Q: What does GGA-PBEsol give for Zr2WTi2C5 (R3m) (R3m order with 12% unlike pairs)?
A: The aggregate shear-wave velocity V_S is 4.966 km/s and the Debye temperature Θ_D from the average sound velocity is 734.4 K.

Q: What does GGA-PBEsol give for RbCN (No. 59)?
A: The aggregate shear-wave velocity V_S is 1.343 km/s and the Debye temperature Θ_D from the average sound velocity is 152.9 K.

Q: What does PET-OMat-S+D3(BJ) (machine-learned potential) give for Cd2SnGeP4 (Aem2)?
A: The aggregate shear-wave velocity V_S is 2.568 km/s and the Debye temperature Θ_D from the average sound velocity is 296.6 K.

Q: What does GGA-PBEsol give for Gd3Se2F4 (No. 139)?
A: The aggregate shear-wave velocity V_S is 2.241 km/s and the Debye temperature Θ_D from the average sound velocity is 289.4 K.

Task: estimate the GGA-PBEsol result for SrMnF6 (No. 149).
Answer: aggregate shear-wave velocity V_S 1.923 km/s and Debye temperature Θ_D from the average sound velocity 259.5 K

Q: What does MACE-MPA-0 (machine-learned potential) give for ordered Sc0.2Al0.4Ga0.4N (No. 5)?
A: The aggregate shear-wave velocity V_S is 4.401 km/s and the Debye temperature Θ_D from the average sound velocity is 641.6 K.

Q: What does GGA-PBEsol give for ZrTaCoSi2 (No. 119)?
A: The aggregate shear-wave velocity V_S is 2.530 km/s and the Debye temperature Θ_D from the average sound velocity is 339.9 K.

Q: What does PET-OMat-S (machine-learned potential) give for Cu2CdGeS2Te2 (No. 40)?
A: The aggregate shear-wave velocity V_S is 1.961 km/s and the Debye temperature Θ_D from the average sound velocity is 224.8 K.

Task: estimate the r²SCAN result for GdNiO2 (No. 123).
Answer: aggregate shear-wave velocity V_S 3.003 km/s and Debye temperature Θ_D from the average sound velocity 437.6 K

Task: estimate the GGA-PBEsol result for CoRuAl (No. 156) (cell parameters taken from CoAgAl).
Answer: aggregate shear-wave velocity V_S 3.093 km/s and Debye temperature Θ_D from the average sound velocity 422.0 K

Q: What does GGA-PBEsol give for Ga2AlAsN2 (No. 20)?
A: The aggregate shear-wave velocity V_S is 3.649 km/s and the Debye temperature Θ_D from the average sound velocity is 498.9 K.

Q: What does GGA-PBEsol give for silver aluminum telluride (AgAlTe2) (No. 33)?
A: The aggregate shear-wave velocity V_S is 1.780 km/s and the Debye temperature Θ_D from the average sound velocity is 191.8 K.

Q: What does HSE give for ordered TaMn2Ge0.5Si0.5 (No. 123) (remark: doubtful: it relaxed to a cell whose proportions differ from the given one's by over 8%)?
A: The aggregate shear-wave velocity V_S is 2.546 km/s and the Debye temperature Θ_D from the average sound velocity is 336.3 K.

Q: What does GGA-PBEsol give for CoNi5In2 (No. 139)?
A: The aggregate shear-wave velocity V_S is 2.733 km/s and the Debye temperature Θ_D from the average sound velocity is 392.5 K.

Task: estimate the MACE-MPA-0 (machine-learned potential) result for Ti2Ru2CoCuAl2 (No. 82).
Answer: aggregate shear-wave velocity V_S 3.518 km/s and Debye temperature Θ_D from the average sound velocity 489.3 K

Q: What does r²SCAN give for CoPt4Ni2Cu (No. 99)?
A: The aggregate shear-wave velocity V_S is 2.433 km/s and the Debye temperature Θ_D from the average sound velocity is 342.4 K.

Task: estimate the r²SCAN result for B2Al3As4Sb (Imm2).
Answer: aggregate shear-wave velocity V_S 3.573 km/s and Debye temperature Θ_D from the average sound velocity 433.2 K

Task: estimate the r²SCAN result for MgGa2S2Se2 (No. 1).
Answer: aggregate shear-wave velocity V_S 2.420 km/s and Debye temperature Θ_D from the average sound velocity 278.2 K

Task: estimate the r²SCAN result for ordered SrS0.25Se0.75 (No. 65).
Answer: aggregate shear-wave velocity V_S 2.700 km/s and Debye temperature Θ_D from the average sound velocity 286.0 K

Task: estimate the PET-OMat-S (machine-learned potential) result for SrMnNiGe2 (No. 22) (atomic ordering with F222 symmetry).
Answer: aggregate shear-wave velocity V_S 2.387 km/s and Debye temperature Θ_D from the average sound velocity 295.3 K

Task: estimate the GGA-PBEsol result for ordered In0.5Sc0.5N (No. 26).
Answer: aggregate shear-wave velocity V_S 2.880 km/s and Debye temperature Θ_D from the average sound velocity 393.2 K

Q: What does SevenNet-l3i5 (machine-learned potential) give for BaSr3O3 (Imm2)?
A: The aggregate shear-wave velocity V_S is 1.742 km/s and the Debye temperature Θ_D from the average sound velocity is 192.1 K.

Q: What does GGA-PBEsol give for Ag8Co (No. 139) (remark: not the ground state)?
A: The aggregate shear-wave velocity V_S is 1.748 km/s and the Debye temperature Θ_D from the average sound velocity is 232.8 K.

Q: What does SevenNet-0 (machine-learned potential) give for CuPbF6 (No. 143) (remark: doubtful: it relaxed to a cell whose proportions differ from the given one's by over 8%)?
A: The aggregate shear-wave velocity V_S is 1.805 km/s and the Debye temperature Θ_D from the average sound velocity is 233.9 K.

Task: estimate the r²SCAN result for Mn4C2PSe (No. 187).
Answer: aggregate shear-wave velocity V_S 3.431 km/s and Debye temperature Θ_D from the average sound velocity 500.8 K

Q: What does PET-OMat-S (machine-learned potential) give for Ba2Ir3Pt (C2/m)?
A: The aggregate shear-wave velocity V_S is 1.769 km/s and the Debye temperature Θ_D from the average sound velocity is 213.6 K.

Task: estimate the PET-OMAD-S (machine-learned potential) result for Ag2CdGeS3Te (No. 7).
Answer: aggregate shear-wave velocity V_S 1.633 km/s and Debye temperature Θ_D from the average sound velocity 188.6 K

Task: estimate the SevenNet-l3i5 (machine-learned potential) result for Sc2AsSb (Fd-3m).
Answer: aggregate shear-wave velocity V_S 2.347 km/s and Debye temperature Θ_D from the average sound velocity 275.4 K

Task: estimate the r²SCAN result for TiCu2Al (P4/mmm).
Answer: aggregate shear-wave velocity V_S 3.449 km/s and Debye temperature Θ_D from the average sound velocity 479.8 K

Q: What does r²SCAN give for CsTlAg2Br4 (I222)?
A: The aggregate shear-wave velocity V_S is 0.846 km/s and the Debye temperature Θ_D from the average sound velocity is 85.98 K.

Task: estimate the GGA-PBEsol result for LuLa3O (No. 221).
Answer: aggregate shear-wave velocity V_S 2.091 km/s and Debye temperature Θ_D from the average sound velocity 233.5 K

Q: What does PET-MAD-S 1.6 (machine-learned potential) give for ordered Ta0.5Nb0.5W0.5Mo0.5 (No. 44)?
A: The aggregate shear-wave velocity V_S is 2.197 km/s and the Debye temperature Θ_D from the average sound velocity is 285.8 K.